DFT results

tetragonal Ca2CoPtN (space group P4/mmm), neutral nitrogen vacancy defect (v_N), 30-atom cell, from the pure elements
functional: r2SCAN meta-GGA
remark: doubtful: the cells may be in different spin or electronic states, so their differences needn't come from the stated change
formation energy: 2.48 eV